Relaxed structures from a DFT study of Rh at the Σ19 (116)[1-10] symmetric tilt grain boundary in bcc Mo

They can include metastable forms and reference structures, such as a clean host or a free molecule. Learned potentials proposed many of the starting structures, and made any amorphous part.

A periodic cell (Mo108Rh), relaxed in r2SCAN with the first 14 atoms held:
109
Lattice="4.4559 6.867 0 -4.4559 6.867 0 0 0 28.1963" pbc="T T T"
Mo 1.114 2.808 0.49
Mo -1.114 4.983 0.503
Mo 1.114 9.675 0.49
Mo -1.114 11.85 0.503
Mo -3.342 7.111 1.03
Mo 1.114 7.111 1.03
Mo -1.114 2.448 1.872
Mo -1.114 9.315 1.872
Mo -1.114 6.894 26.593
Mo 3.342 6.894 26.593
Mo 1.114 4.845 27.133
Mo 1.114 11.712 27.133
Mo -1.114 2.544 27.307
Mo -1.114 9.411 27.307
Mo 1.113 4.703 2.19
Mo 1.112 11.571 2.19
Mo -1.116 6.807 2.621
Mo 3.339 6.809 2.622
Mo 1.111 2.085 3.306
Mo 1.111 8.953 3.306
Mo -1.118 4.303 3.719
Mo -1.117 11.17 3.719
Mo -3.346 6.455 4.207
Mo 1.109 6.455 4.207
Mo -1.118 1.746 4.783
Mo -1.118 8.613 4.786
Mo 1.109 3.932 5.255
Mo 1.109 10.8 5.256
Mo -1.121 6.105 5.736
Mo 3.337 6.104 5.733
Mo -3.349 8.26 6.286
Mo 1.108 8.26 6.283
Mo -1.12 3.571 6.782
Mo -1.122 10.433 6.779
Mo -3.349 5.739 7.278
Mo 1.106 5.74 7.279
Mo -1.124 7.897 7.817
Mo 3.336 7.9 7.808
Mo 1.105 3.208 8.31
Mo 1.107 10.075 8.311
Mo -1.121 5.383 8.807
Mo 3.334 5.376 8.796
Mo -3.352 7.549 9.323
Mo 1.104 7.55 9.317
Mo -1.125 9.704 9.844
Mo -1.122 2.854 9.853
Mo 1.102 5.034 10.305
Mo 1.105 11.889 10.295
Mo -1.122 7.189 10.878
Mo 3.328 7.198 10.853
Mo 1.102 2.472 11.375
Mo 1.109 9.33 11.373
Mo -1.134 4.714 11.826
Mo -1.13 11.551 11.791
Mo 1.181 6.879 12.345
Mo -3.455 6.863 12.375
Mo -1.13 2.079 12.974
Mo -1.127 8.861 12.967
Mo 1.141 4.333 13.207
Mo 1.071 11.18 13.21
Mo 1.073 1.933 14.615
Mo -1.107 4.032 14.615
Rh 0.167 6.429 14.62
Mo -2.243 6.512 14.615
Mo 1.173 8.823 14.623
Mo -1.121 10.846 14.601
Mo 3.432 6.572 15.093
Mo 1.169 4.368 16.026
Mo 1.078 11.197 16.033
Mo -1.111 2.145 16.326
Mo -1.115 8.894 16.294
Mo -3.423 6.896 16.886
Mo 1.2 6.914 16.893
Mo -1.111 4.772 17.416
Mo -1.11 11.584 17.457
Mo 1.123 2.533 17.882
Mo 1.12 9.387 17.888
Mo -1.108 7.246 18.387
Mo 3.347 7.25 18.387
Mo 1.122 5.091 18.944
Mo 1.119 11.941 18.959
Mo -1.107 2.92 19.406
Mo -1.11 9.766 19.412
Mo -3.338 7.614 19.929
Mo 1.119 7.612 19.93
Mo 3.348 5.445 20.443
Mo -1.108 5.451 20.439
Mo 1.118 3.286 20.951
Mo 1.119 10.152 20.952
Mo -1.112 7.974 21.434
Mo 3.347 7.975 21.436
Mo -3.336 5.824 21.99
Mo 1.117 5.825 21.988
Mo -1.109 3.652 22.469
Mo -1.111 10.515 22.47
Mo -3.34 8.349 22.968
Mo 1.118 8.348 22.97
Mo -1.111 6.185 23.494
Mo 3.345 6.183 23.496
Mo 1.117 4.026 24.016
Mo 1.117 10.893 24.015
Mo -1.111 1.821 24.443
Mo -1.111 8.688 24.442
Mo -3.34 6.552 25.064
Mo 1.117 6.55 25.063
Mo -1.112 4.417 25.531
Mo -1.111 11.284 25.532
Mo 1.115 2.177 25.941
Mo 1.115 9.043 25.942

A periodic cell (Mo107Rh), relaxed in r2SCAN with the first 14 atoms held:
108
Lattice="4.4559 6.867 0 -4.4559 6.867 0 0 0 28.1963" pbc="T T T"
Mo 1.114 2.808 0.49
Mo -1.114 4.983 0.503
Mo 1.114 9.675 0.49
Mo -1.114 11.85 0.503
Mo -3.342 7.111 1.03
Mo 1.114 7.111 1.03
Mo -1.114 2.448 1.872
Mo -1.114 9.315 1.872
Mo -1.114 6.894 26.593
Mo 3.342 6.894 26.593
Mo 1.114 4.845 27.133
Mo 1.114 11.712 27.133
Mo -1.114 2.544 27.307
Mo -1.114 9.411 27.307
Mo 1.114 4.704 2.206
Mo 1.114 11.571 2.206
Mo -1.114 6.811 2.646
Mo 3.341 6.81 2.648
Mo 1.114 2.089 3.326
Mo 1.113 8.956 3.326
Mo -1.114 4.301 3.745
Mo -1.114 11.17 3.745
Mo -3.343 6.457 4.238
Mo 1.114 6.457 4.238
Mo -1.114 1.748 4.815
Mo -1.114 8.616 4.815
Mo 1.114 3.934 5.292
Mo 1.114 10.801 5.292
Mo -1.114 6.107 5.775
Mo 3.342 6.105 5.78
Mo -3.343 8.261 6.327
Mo 1.115 8.261 6.327
Mo -1.114 3.569 6.832
Mo -1.114 10.44 6.829
Mo -3.342 5.743 7.327
Mo 1.113 5.743 7.327
Mo -1.114 7.9 7.871
Mo 3.342 7.897 7.878
Mo 1.114 3.21 8.366
Mo 1.113 10.077 8.366
Mo -1.114 5.386 8.846
Mo 3.342 5.38 8.876
Mo -3.345 7.55 9.398
Mo 1.118 7.55 9.398
Mo -1.114 2.843 9.922
Mo -1.114 9.719 9.914
Mo 1.11 5.044 10.362
Mo 1.117 11.911 10.362
Mo -1.114 7.192 10.946
Mo 3.342 7.178 10.983
Mo 1.121 2.47 11.448
Mo 1.108 9.337 11.449
Mo -1.114 4.715 11.83
Mo -1.114 11.553 11.908
Mo -3.332 6.859 12.527
Mo 1.104 6.859 12.529
Mo -1.114 8.884 13.01
Mo -1.114 2.033 13.051
Mo 1.113 11.231 13.25
Mo 1.114 4.361 13.25
Mo 1.155 1.933 14.605
Mo -1.114 4.058 14.586
Mo 1.074 8.801 14.606
Rh -1.114 10.919 14.646
Mo 3.341 6.667 14.984
Mo -1.116 6.643 15.11
Mo 1.076 4.431 15.963
Mo 1.152 11.296 15.963
Mo -1.114 2.157 16.278
Mo -1.114 8.988 16.291
Mo -3.356 6.922 16.688
Mo 1.127 6.922 16.689
Mo -1.114 11.631 17.339
Mo -1.114 4.788 17.419
Mo 1.116 2.564 17.812
Mo 1.11 9.431 17.812
Mo -1.115 7.272 18.322
Mo 3.341 7.266 18.291
Mo 1.114 5.119 18.886
Mo 1.114 11.986 18.886
Mo -1.114 2.932 19.362
Mo -1.114 9.806 19.362
Mo -3.346 7.63 19.841
Mo 1.117 7.63 19.842
Mo -1.114 5.478 20.406
Mo 3.341 5.471 20.377
Mo 1.117 3.304 20.899
Mo 1.11 10.171 20.899
Mo -1.115 7.997 21.393
Mo 3.341 7.994 21.389
Mo -3.342 5.842 21.946
Mo 1.113 5.842 21.945
Mo -1.114 3.666 22.433
Mo -1.115 10.536 22.433
Mo -3.342 8.36 22.927
Mo 1.114 8.36 22.927
Mo -1.114 6.198 23.467
Mo 3.342 6.195 23.461
Mo 1.113 4.035 23.986
Mo 1.115 10.903 23.986
Mo -1.114 1.83 24.421
Mo -1.114 8.701 24.419
Mo -3.342 6.559 25.038
Mo 1.114 6.559 25.038
Mo -1.114 4.423 25.516
Mo -1.113 11.292 25.516
Mo 1.114 2.182 25.923
Mo 1.113 9.048 25.923

A periodic cell (Mo107Rh), relaxed in r2SCAN with the first 14 atoms held:
108
Lattice="4.4559 6.867 0 -4.4559 6.867 0 0 0 28.1963" pbc="T T T"
Mo 1.114 2.808 0.49
Mo -1.114 4.983 0.503
Mo 1.114 9.675 0.49
Mo -1.114 11.85 0.503
Mo -3.342 7.111 1.03
Mo 1.114 7.111 1.03
Mo -1.114 2.448 1.872
Mo -1.114 9.315 1.872
Mo -1.114 6.894 26.593
Mo 3.342 6.894 26.593
Mo 1.114 4.845 27.133
Mo 1.114 11.712 27.133
Mo -1.114 2.544 27.307
Mo -1.114 9.411 27.307
Mo 1.115 4.691 2.206
Mo 1.114 11.556 2.206
Mo -1.114 6.795 2.643
Mo 3.342 6.794 2.644
Mo 1.114 2.061 3.321
Mo 1.114 8.925 3.319
Mo -1.115 4.272 3.744
Mo -1.113 11.139 3.744
Mo -3.342 6.423 4.231
Mo 1.114 6.419 4.237
Mo -1.112 8.568 4.81
Mo 3.342 8.569 4.81
Mo 1.115 3.885 5.287
Mo 1.115 10.749 5.287
Mo -1.113 6.05 5.768
Mo 3.343 6.05 5.768
Mo -3.341 8.201 6.32
Mo 1.115 8.196 6.323
Mo -1.11 3.503 6.823
Mo -1.116 10.37 6.822
Mo -3.341 5.674 7.306
Mo 1.115 5.668 7.335
Mo -1.109 7.82 7.872
Mo 3.34 7.82 7.872
Mo 1.115 3.128 8.354
Mo 1.115 9.988 8.353
Mo -1.112 5.299 8.839
Mo 3.342 5.298 8.839
Mo -3.34 7.449 9.374
Mo 1.116 7.444 9.409
Mo -1.108 2.741 9.91
Mo -1.116 9.608 9.909
Mo 1.115 11.821 10.304
Mo 1.115 4.929 10.381
Mo -1.095 7.077 10.997
Mo 3.326 7.077 10.997
Mo 1.116 2.277 11.409
Mo 1.116 9.192 11.435
Mo -1.165 4.596 11.787
Mo -1.061 11.463 11.787
Mo -3.34 6.776 12.537
Mo 1.116 6.778 12.649
Mo -1.088 1.996 13.079
Rh 1.115 4.165 13.078
Mo -1.138 8.862 13.079
Mo 1.115 11.065 13.166
Mo -1.098 4.222 14.512
Mo -1.127 11.089 14.512
Mo 1.116 1.934 14.64
Mo 1.115 8.841 14.621
Mo -1.143 6.75 15.171
Mo 3.372 6.751 15.171
Mo 1.116 4.549 15.849
Mo 1.116 11.426 15.933
Mo -1.108 2.32 16.276
Mo -1.118 9.187 16.276
Mo 1.115 7.041 16.714
Mo -3.341 7.046 16.753
Mo -1.114 4.894 17.378
Mo -1.112 11.762 17.378
Mo 1.114 2.691 17.805
Mo 1.115 9.55 17.806
Mo -1.108 7.39 18.318
Mo 3.337 7.39 18.318
Mo -3.341 5.221 18.889
Mo 1.115 5.217 18.856
Mo -1.112 3.037 19.36
Mo -1.114 9.904 19.36
Mo 1.115 7.723 19.844
Mo -3.341 7.725 19.853
Mo -1.113 5.561 20.395
Mo 3.343 5.562 20.395
Mo 1.115 3.386 20.895
Mo 1.115 10.25 20.895
Mo -1.113 8.073 21.396
Mo 3.342 8.073 21.396
Mo -3.341 5.913 21.945
Mo 1.115 5.912 21.938
Mo -1.113 3.734 22.433
Mo -1.113 10.6 22.433
Mo -3.341 8.422 22.928
Mo 1.115 8.421 22.928
Mo -1.112 6.248 23.466
Mo 3.343 6.247 23.466
Mo 1.115 4.081 23.984
Mo 1.115 10.947 23.984
Mo -1.113 1.873 24.42
Mo -1.114 8.74 24.42
Mo -3.341 6.587 25.042
Mo 1.115 6.587 25.039
Mo -1.113 4.448 25.519
Mo -1.113 11.315 25.519
Mo 1.114 2.204 25.922
Mo 1.114 9.072 25.921

A periodic cell (Mo108Rh), relaxed in r2SCAN with the first 14 atoms held:
109
Lattice="4.4559 6.867 0 -4.4559 6.867 0 0 0 28.1963" pbc="T T T"
Mo 1.114 2.808 0.49
Mo -1.114 4.983 0.503
Mo 1.114 9.675 0.49
Mo -1.114 11.85 0.503
Mo -3.342 7.111 1.03
Mo 1.114 7.111 1.03
Mo -1.114 2.448 1.872
Mo -1.114 9.315 1.872
Mo -1.114 6.894 26.593
Mo 3.342 6.894 26.593
Mo 1.114 4.845 27.133
Mo 1.114 11.712 27.133
Mo -1.114 2.544 27.307
Mo -1.114 9.411 27.307
Mo 1.114 4.698 2.183
Mo 1.114 11.565 2.182
Mo -1.114 6.799 2.612
Mo 3.342 6.8 2.61
Mo 1.115 2.069 3.296
Mo 1.113 8.935 3.296
Mo -1.115 4.29 3.706
Mo -1.114 11.156 3.709
Mo -3.341 6.437 4.197
Mo 1.113 6.436 4.196
Mo -1.114 1.722 4.769
Mo -1.113 8.591 4.766
Mo 1.115 3.907 5.24
Mo 1.114 10.774 5.239
Mo -1.114 6.078 5.714
Mo 3.342 6.074 5.715
Mo -3.343 8.225 6.268
Mo 1.116 8.225 6.268
Mo -1.114 3.535 6.755
Mo -1.114 10.398 6.761
Mo -3.344 5.703 7.256
Mo 1.116 5.703 7.256
Mo -1.114 7.858 7.778
Mo 3.342 7.856 7.787
Mo 1.118 3.159 8.286
Mo 1.111 10.026 8.286
Mo -1.113 5.33 8.759
Mo 3.343 5.33 8.767
Mo -3.338 7.492 9.307
Mo 1.112 7.492 9.306
Mo -1.113 2.764 9.787
Mo -1.113 9.667 9.823
Mo 1.109 4.985 10.269
Mo 1.121 11.851 10.268
Mo 3.343 7.138 10.833
Mo -1.113 7.155 10.774
Mo 1.119 2.395 11.374
Mo 1.11 9.262 11.373
Mo -1.113 4.486 11.674
Mo -1.113 11.513 11.766
Mo -3.45 6.852 12.383
Mo 1.223 6.852 12.383
Mo -1.114 8.97 12.964
Mo -1.113 1.981 13.091
Mo 1.089 4.291 13.173
Mo 1.141 11.157 13.172
Rh -1.114 6.357 13.342
Mo 1.133 1.889 14.616
Mo -1.114 4.036 14.626
Mo 1.096 8.755 14.614
Mo -1.113 10.988 14.564
Mo 3.341 6.637 15.214
Mo -1.113 6.592 15.656
Mo 1.121 4.398 16.007
Mo 1.108 11.266 16.007
Mo -1.113 2.166 16.339
Mo -1.113 9.084 16.376
Mo -3.374 6.934 16.867
Mo 1.146 6.934 16.867
Mo -1.114 4.755 17.514
Mo -1.114 11.641 17.452
Mo 1.115 2.579 17.897
Mo 1.114 9.447 17.896
Mo 3.342 7.289 18.399
Mo -1.113 7.313 18.49
Mo 1.12 5.127 18.969
Mo 1.11 11.994 18.969
Mo -1.113 2.941 19.441
Mo -1.113 9.818 19.442
Mo -3.345 7.641 19.934
Mo 1.118 7.641 19.934
Mo -1.114 5.483 20.48
Mo 3.342 5.483 20.463
Mo 1.116 3.31 20.965
Mo 1.114 10.177 20.965
Mo -1.113 8.011 21.479
Mo 3.343 8.007 21.457
Mo -3.342 5.854 22.004
Mo 1.116 5.854 22.004
Mo -1.113 3.678 22.491
Mo -1.113 10.546 22.489
Mo -3.343 8.372 22.979
Mo 1.117 8.371 22.979
Mo -1.112 6.205 23.512
Mo 3.343 6.204 23.508
Mo 1.114 4.043 24.024
Mo 1.115 10.91 24.024
Mo -1.113 1.837 24.454
Mo -1.113 8.705 24.458
Mo -3.341 6.563 25.071
Mo 1.115 6.563 25.071
Mo -1.113 4.428 25.543
Mo -1.113 11.297 25.542
Mo 1.114 2.185 25.947
Mo 1.115 9.052 25.946

A periodic cell (Mo108Rh), relaxed in r2SCAN with the first 14 atoms held:
109
Lattice="4.4559 6.867 0 -4.4559 6.867 0 0 0 28.1963" pbc="T T T"
Mo 1.114 2.808 0.49
Mo -1.114 4.983 0.503
Mo 1.114 9.675 0.49
Mo -1.114 11.85 0.503
Mo -3.342 7.111 1.03
Mo 1.114 7.111 1.03
Mo -1.114 2.448 1.872
Mo -1.114 9.315 1.872
Mo -1.114 6.894 26.593
Mo 3.342 6.894 26.593
Mo 1.114 4.845 27.133
Mo 1.114 11.712 27.133
Mo -1.114 2.544 27.307
Mo -1.114 9.411 27.307
Mo 1.116 4.706 2.19
Mo 1.116 11.572 2.191
Mo -1.113 6.811 2.622
Mo 3.344 6.809 2.622
Mo 1.116 2.089 3.308
Mo 1.117 8.955 3.306
Mo -1.112 4.306 3.719
Mo -1.111 11.173 3.72
Mo -3.339 6.46 4.209
Mo 1.117 6.458 4.209
Mo -1.111 1.751 4.788
Mo -1.11 8.618 4.784
Mo 1.119 3.938 5.257
Mo 1.118 10.805 5.257
Mo -1.109 6.109 5.735
Mo 3.347 6.11 5.738
Mo -3.336 8.267 6.288
Mo 1.119 8.266 6.286
Mo -1.107 3.573 6.781
Mo -1.109 10.445 6.784
Mo -3.337 5.747 7.28
Mo 1.119 5.747 7.281
Mo -1.109 7.908 7.81
Mo 3.351 7.904 7.819
Mo 1.121 3.216 8.313
Mo 1.12 10.083 8.313
Mo -1.107 5.384 8.799
Mo 3.348 5.391 8.81
Mo -3.332 7.558 9.326
Mo 1.123 7.558 9.319
Mo -1.104 2.846 9.847
Mo -1.106 9.73 9.855
Mo 1.125 5.042 10.308
Mo 1.123 11.898 10.299
Mo -1.1 7.207 10.854
Mo 3.35 7.197 10.88
Mo 1.126 2.48 11.378
Mo 1.119 9.339 11.376
Mo -1.098 4.693 11.795
Mo -1.097 11.591 11.831
Mo 1.047 6.888 12.348
Mo -3.228 6.871 12.377
Mo -1.103 2.001 12.97
Mo -1.099 8.955 12.976
Mo 1.083 4.34 13.21
Mo 1.155 11.188 13.213
Mo 1.153 1.937 14.615
Mo -1.11 3.982 14.605
Rh 2.056 6.434 14.623
Mo 1.053 8.829 14.626
Mo -1.123 10.904 14.62
Mo 0.011 13.385 14.612
Mo -1.209 6.575 15.091
Mo 1.056 4.372 16.03
Mo 1.146 11.201 16.035
Mo -1.117 2.03 16.296
Mo -1.119 9.014 16.327
Mo -3.266 6.898 16.887
Mo 1.023 6.918 16.896
Mo -1.121 11.642 17.419
Mo -1.122 4.72 17.458
Mo 1.1 2.535 17.884
Mo 1.104 9.389 17.889
Mo 3.332 7.248 18.389
Mo -1.125 7.253 18.389
Mo 1.103 5.094 18.947
Mo 1.106 11.943 18.962
Mo -1.12 2.901 19.413
Mo -1.125 9.789 19.407
Mo -3.348 7.616 19.93
Mo 1.106 7.614 19.932
Mo -1.123 5.447 20.445
Mo 3.333 5.453 20.441
Mo 1.107 3.288 20.952
Mo 1.106 10.153 20.954
Mo -1.123 7.976 21.437
Mo 3.338 7.976 21.435
Mo -3.35 5.826 21.991
Mo 1.11 5.827 21.989
Mo -1.119 3.65 22.471
Mo -1.121 10.52 22.471
Mo -3.346 8.35 22.969
Mo 1.109 8.35 22.971
Mo -1.118 6.185 23.497
Mo 3.339 6.186 23.495
Mo 1.111 4.027 24.017
Mo 1.11 10.894 24.016
Mo -1.118 1.822 24.442
Mo -1.117 8.689 24.444
Mo -3.344 6.552 25.065
Mo 1.111 6.551 25.064
Mo -1.116 4.418 25.532
Mo -1.116 11.285 25.532
Mo 1.112 2.178 25.942
Mo 1.112 9.044 25.943

A periodic cell (Mo107Rh), relaxed in r2SCAN with the first 14 atoms held:
108
Lattice="4.4559 6.867 0 -4.4559 6.867 0 0 0 28.1963" pbc="T T T"
Mo 1.114 2.808 0.49
Mo -1.114 4.983 0.503
Mo 1.114 9.675 0.49
Mo -1.114 11.85 0.503
Mo -3.342 7.111 1.03
Mo 1.114 7.111 1.03
Mo -1.114 2.448 1.872
Mo -1.114 9.315 1.872
Mo -1.114 6.894 26.593
Mo 3.342 6.894 26.593
Mo 1.114 4.845 27.133
Mo 1.114 11.712 27.133
Mo -1.114 2.544 27.307
Mo -1.114 9.411 27.307
Mo 1.114 4.703 2.202
Mo 1.114 11.569 2.202
Mo -1.114 6.809 2.641
Mo 3.341 6.808 2.641
Mo 1.113 2.087 3.321
Mo 1.113 8.952 3.322
Mo -1.114 4.3 3.738
Mo -1.115 11.166 3.738
Mo -3.343 6.454 4.23
Mo 1.113 6.455 4.231
Mo -1.114 1.744 4.806
Mo -1.115 8.611 4.806
Mo 1.114 3.928 5.283
Mo 1.113 10.797 5.281
Mo -1.114 6.101 5.766
Mo 3.341 6.102 5.765
Mo -3.343 8.257 6.316
Mo 1.113 8.255 6.324
Mo -1.116 3.566 6.816
Mo -1.114 10.433 6.816
Mo -3.343 5.739 7.314
Mo 1.113 5.734 7.318
Mo -1.111 7.892 7.856
Mo 3.337 7.892 7.856
Mo 1.113 3.191 8.348
Mo 1.113 10.073 8.349
Mo -1.112 5.378 8.844
Mo 3.338 5.378 8.844
Mo -3.342 7.541 9.374
Mo 1.114 7.542 9.392
Mo -1.115 2.838 9.905
Mo -1.114 9.705 9.905
Mo 1.113 5.03 10.315
Mo 1.113 11.917 10.329
Mo -1.119 7.183 10.927
Mo 3.346 7.184 10.926
Mo 1.114 2.464 11.446
Mo 1.114 9.363 11.415
Mo -1.119 4.706 11.832
Mo -1.111 11.573 11.831
Mo -3.342 6.863 12.476
Rh 1.116 6.881 12.531
Mo -1.16 1.979 13.031
Mo -1.069 8.847 13.031
Mo 1.113 4.372 13.203
Mo 1.113 11.197 13.209
Mo 1.114 1.88 14.596
Mo -1.109 4.029 14.574
Mo -1.12 10.897 14.573
Mo 1.113 8.753 14.667
Mo -1.106 6.602 15.13
Mo 3.332 6.603 15.13
Mo 1.113 4.395 15.965
Mo 1.113 11.273 15.966
Mo -1.119 2.148 16.295
Mo -1.109 9.015 16.294
Mo -3.343 6.916 16.727
Mo 1.113 6.913 16.745
Mo -1.112 4.776 17.406
Mo -1.117 11.643 17.406
Mo 1.113 2.557 17.829
Mo 1.113 9.436 17.843
Mo -1.114 7.276 18.325
Mo 3.341 7.276 18.325
Mo 1.114 5.118 18.9
Mo 1.114 11.99 18.899
Mo -1.115 2.935 19.376
Mo -1.113 9.802 19.375
Mo -3.342 7.63 19.86
Mo 1.114 7.63 19.864
Mo -1.115 5.476 20.406
Mo 3.343 5.476 20.406
Mo 1.114 3.305 20.911
Mo 1.114 10.173 20.915
Mo -1.115 7.998 21.404
Mo 3.342 7.998 21.404
Mo -3.342 5.845 21.956
Mo 1.114 5.846 21.955
Mo -1.114 3.67 22.444
Mo -1.114 10.537 22.444
Mo -3.342 8.364 22.938
Mo 1.114 8.364 22.939
Mo -1.113 6.197 23.472
Mo 3.342 6.197 23.472
Mo 1.114 4.037 23.994
Mo 1.115 10.904 23.994
Mo -1.114 1.833 24.426
Mo -1.114 8.7 24.427
Mo -3.341 6.56 25.045
Mo 1.114 6.559 25.044
Mo -1.113 4.425 25.521
Mo -1.113 11.292 25.521
Mo 1.114 2.183 25.928
Mo 1.114 9.05 25.928

A periodic cell (Mo107Rh), relaxed in r2SCAN with the first 14 atoms held:
108
Lattice="4.4559 6.867 0 -4.4559 6.867 0 0 0 28.1963" pbc="T T T"
Mo 1.114 2.808 0.49
Mo -1.114 4.983 0.503
Mo 1.114 9.675 0.49
Mo -1.114 11.85 0.503
Mo -3.342 7.111 1.03
Mo 1.114 7.111 1.03
Mo -1.114 2.448 1.872
Mo -1.114 9.315 1.872
Mo -1.114 6.894 26.593
Mo 3.342 6.894 26.593
Mo 1.114 4.845 27.133
Mo 1.114 11.712 27.133
Mo -1.114 2.544 27.307
Mo -1.114 9.411 27.307
Mo 1.114 4.692 2.202
Mo 1.115 11.559 2.202
Mo -1.114 6.796 2.639
Mo 3.342 6.795 2.64
Mo 1.114 2.062 3.317
Mo 1.114 8.929 3.317
Mo -1.114 4.276 3.738
Mo -1.114 11.142 3.737
Mo -3.342 6.424 4.228
Mo 1.114 6.424 4.229
Mo -1.113 8.575 4.804
Mo 3.343 8.575 4.803
Mo 1.115 3.889 5.28
Mo 1.115 10.756 5.28
Mo -1.114 6.057 5.763
Mo 3.343 6.058 5.763
Mo -3.341 8.205 6.314
Mo 1.114 8.206 6.314
Mo -1.113 3.511 6.811
Mo -1.113 10.376 6.813
Mo -3.341 5.679 7.309
Mo 1.114 5.679 7.309
Mo -1.113 7.825 7.859
Mo 3.343 7.827 7.856
Mo 1.114 3.13 8.347
Mo 1.116 9.997 8.347
Mo -1.113 5.308 8.833
Mo 3.343 5.306 8.828
Mo -3.339 7.461 9.379
Mo 1.115 7.46 9.379
Mo -1.112 2.753 9.884
Mo -1.112 9.611 9.895
Mo 1.118 4.957 10.321
Mo 1.114 11.824 10.32
Mo -1.112 7.087 10.969
Mo 3.344 7.084 10.953
Mo 1.112 2.327 11.422
Mo 1.119 9.194 11.421
Mo -1.112 4.589 11.793
Mo -1.113 11.438 11.783
Mo -3.357 6.75 12.532
Mo 1.133 6.75 12.532
Mo -1.113 1.978 13.039
Mo -1.113 8.842 13.086
Mo 1.118 4.181 13.172
Mo 1.112 11.047 13.172
Mo 1.086 1.914 14.649
Mo -1.113 4.154 14.557
Mo 1.146 8.781 14.649
Mo -1.112 11.064 14.571
Rh 3.34 6.77 15.111
Mo -1.114 6.719 15.194
Mo 1.112 4.53 15.936
Mo 1.118 11.398 15.936
Mo -1.113 2.319 16.32
Mo -1.113 9.154 16.273
Mo -3.333 7.028 16.76
Mo 1.107 7.028 16.761
Mo -1.114 4.889 17.404
Mo -1.113 11.75 17.417
Mo 1.115 2.665 17.824
Mo 1.114 9.531 17.824
Mo -1.114 7.369 18.336
Mo 3.342 7.378 18.32
Mo -3.343 5.207 18.89
Mo 1.116 5.207 18.89
Mo -1.113 3.025 19.379
Mo -1.113 9.878 19.372
Mo -3.345 7.71 19.865
Mo 1.119 7.71 19.865
Mo -1.113 5.55 20.404
Mo 3.342 5.543 20.402
Mo 1.114 3.374 20.911
Mo 1.115 10.24 20.911
Mo -1.113 8.061 21.405
Mo 3.343 8.06 21.398
Mo -3.342 5.903 21.954
Mo 1.115 5.903 21.954
Mo -1.113 3.723 22.444
Mo -1.113 10.589 22.441
Mo -3.34 8.412 22.937
Mo 1.114 8.412 22.937
Mo -1.113 6.239 23.472
Mo 3.343 6.24 23.471
Mo 1.115 4.073 23.992
Mo 1.115 10.94 23.992
Mo -1.113 1.865 24.424
Mo -1.113 8.734 24.425
Mo -3.341 6.583 25.046
Mo 1.115 6.583 25.046
Mo -1.113 4.444 25.522
Mo -1.113 11.311 25.521
Mo 1.113 2.201 25.926
Mo 1.115 9.069 25.926

A slab (Mo108Rh), relaxed in r2SCAN with the first 14 atoms held:
109
Lattice="4.4559 6.867 0 -4.4559 6.867 0 0 0 39.98" pbc="T T F"
Mo -1.113 6.954 18.646
Mo 3.343 6.954 18.646
Mo 1.115 4.88 19.193
Mo 1.115 11.747 19.193
Mo -1.113 2.616 19.312
Mo -1.113 9.483 19.312
Mo 1.115 2.745 20.704
Mo -1.113 4.949 20.741
Mo 1.115 9.612 20.704
Mo -1.113 11.816 20.741
Mo -3.341 7.062 21.288
Mo 1.115 7.062 21.288
Mo -1.113 2.389 22.086
Mo -1.113 9.256 22.086
Mo -1.113 4.187 6.503
Mo -1.113 11.054 6.503
Mo 1.115 1.943 7.001
Mo 1.115 8.81 7.001
Mo -1.113 6.532 7.426
Mo 3.343 6.532 7.426
Mo 1.115 4.442 7.798
Mo 1.115 11.309 7.798
Mo -1.113 2.323 8.278
Mo -1.113 9.19 8.278
Mo -3.341 7.01 8.817
Mo 1.115 7.01 8.817
Mo -1.113 4.85 9.399
Mo -1.113 11.717 9.399
Mo 1.115 2.682 9.899
Mo 1.115 9.549 9.899
Mo -1.113 7.369 10.408
Mo 3.343 7.369 10.408
Mo -3.341 5.197 10.886
Mo 1.115 5.197 10.886
Mo -1.113 3.018 11.397
Mo -1.113 9.885 11.397
Mo -3.341 7.717 11.909
Mo 1.115 7.717 11.909
Mo -1.113 5.555 12.442
Mo 3.343 5.555 12.442
Mo 1.115 3.393 12.955
Mo 1.115 10.26 12.955
Mo -1.113 8.081 13.437
Mo 3.343 8.082 13.437
Mo -3.341 5.923 13.976
Mo 1.115 5.923 13.976
Mo -1.113 3.749 14.471
Mo -1.113 10.616 14.471
Mo -3.341 8.436 14.96
Mo 1.115 8.436 14.96
Mo -1.113 6.27 15.512
Mo 3.343 6.269 15.512
Mo 1.115 4.116 16.024
Mo 1.115 10.982 16.024
Mo -1.113 1.904 16.448
Mo -1.113 8.77 16.449
Mo -3.341 6.63 17.089
Mo 1.115 6.63 17.089
Mo -1.113 4.503 17.549
Mo -1.113 11.37 17.548
Mo 1.115 2.261 17.934
Mo 1.115 9.128 17.934
Mo 1.115 4.635 22.434
Mo 1.115 11.502 22.434
Mo -1.113 6.745 22.874
Mo 3.343 6.746 22.877
Mo 1.114 2.017 23.545
Mo 1.116 8.884 23.545
Mo -1.113 4.233 23.963
Mo -1.113 11.101 23.958
Mo -3.342 6.382 24.462
Mo 1.115 6.382 24.462
Mo -1.113 8.541 25.029
Mo 3.342 8.541 25.034
Mo 1.113 3.858 25.514
Mo 1.116 10.725 25.514
Mo -1.113 6.028 26.001
Mo 3.342 6.028 26.007
Mo -3.34 8.185 26.55
Mo 1.113 8.185 26.55
Mo -1.114 3.497 27.037
Mo -1.114 10.367 27.018
Mo -3.343 5.658 27.541
Mo 1.115 5.659 27.541
Mo -1.114 7.818 28.059
Mo 3.342 7.819 28.078
Mo 1.114 3.119 28.584
Mo 1.115 9.986 28.584
Mo -1.114 5.295 29.09
Mo 3.342 5.292 29.106
Mo -3.342 7.465 29.593
Mo 1.114 7.465 29.593
Mo -1.114 2.772 30.114
Mo -1.114 9.637 30.054
Mo 1.114 4.944 30.59
Mo 1.115 11.81 30.59
Mo -1.114 7.1 31.136
Mo 3.342 7.112 31.156
Mo 1.104 2.414 31.703
Mo 1.124 9.281 31.703
Mo -1.114 4.581 32.199
Mo -1.114 11.341 32.187
Mo -3.309 6.67 32.599
Mo 1.082 6.671 32.599
Mo -1.114 8.861 32.964
Mo -1.113 2.07 33.065
Mo 1.115 4.329 33.493
Mo 1.113 11.196 33.493
Rh 3.342 6.436 33.865
